First-principles data

- OH-terminated amorphous Ta2O5 (4.7 OH nm⁻²), band of the bend of OH bonded to Ta (the 2nd highest in wavenumber of 3 such; 2 modes per cell), 1.3 nm² cell: PBEsol (remark: such values missed their lab check in r2SCAN+rVV10; one small patch, and a learned potential made the glass) intensity-weighted harmonic frequency ΣI_iω_i/ΣI_i 597 cm^-1